Calculated properties

Fe2Co intermetallic in P-3m1, no. 164, +2.4% isotropic strain within the (0001) plane; MEAM (force field); strain energy E_s 16.64 meV/atom; average of the two in-plane principal stresses (tension taken as positive) 9.185 GPa